First-principles data

crystal & space group & theory & elastic constant C33 [GPa] & elastic constant C44 [GPa] & elastic constant C66 [GPa] & experiment \\
\hline
titanium carbosilicide MAX phase & - & r2SCAN+rVV10 & 380 & 162 & 148 & - \\
Be4B & P4/nmm & PBE+D3 & 339 & 191 & 116 & - \\
hcp elemental cadmium & - & r2SCANh & 49.2 & 25.3 & 43.3 & C33 = 51.3 GPa (hcp, single crystal), C44 = 18.5 GPa (hcp, single crystal), C66 = 38 GPa (single crystal) \\
neodymium scandium oxide & Pnma, #62 & PBE0 & 300 & 91.3 & 109 & - \\